Computed values

Formula & Space group & Theory & ΔE$_f$ [eV/atom] \\
\hline
β-Mn-type Mo$_3$Al$_2$C & - & PBEsol & -0.21 \\
ordered Ga$_{0.125}$Al$_{0.875}$N & Cm & r2SCAN & -1.51 \\
Ca$_4$CuHf$_3$O$_{12}$ & P$\bar{1}$ & r2SCAN & -3.08 \\
BaIr$_2$GeSi & P4/nmm & r2SCAN & -0.80 \\
BaCd$_4$Al$_{12}$Se$_9$S$_{12}$ & Fmm2 & r2SCAN & -1.13 \\
Ta$_5$C$_3$N & Cm & r2SCAN & -0.79 \\
Cs5Ge3 & Amm2 & r2SCAN & -0.14 \\
NaHoTi$_2$O$_6$ & P2$_1$/m & r2SCAN & -3.35 \\
ZrTiTc & P3m1 & PBEsol & -0.23 \\
YMgAlSiO$_6$ & Ibca & r2SCAN & -3.34 \\
KTi2VSb5 (potassium titanium vanadium antimonide) & Cmmm & r2SCAN+rVV10 & -0.43 \\
NiAs-type IrTe & - & r2SCAN & 0.07 \\